Within DFT (PBEsol), triclinic rubidium potassium chloride RbK₃Cl₈ in P1, triclinic is found to have a formation energy referenced to the C2/m phases of KCl₂ and RbCl₂ of 2.474 meV per atom.